DFT results

| Crystal | Space group | System | Theory | Remark | Log10 of F's tracer diffusion coefficient (or its upper limit) at 800 K in the perfect crystal, in dynamics under a potential corrected by DFT [cm²/s] | Log ionic conductivity of F (or its upper limit) at 800 K in the perfect crystal [log₁₀ of S/cm] |
|---|---|---|---|---|---|---|
| potassium tantalum fluoride (K₃TaF₈) | P6₃mc | element: F, temperature: 800, vacancies: 0 | PET-MAD corrected by r2SCAN+rVV10, by classical dynamics | an upper limit | -8.30 | -3.34 |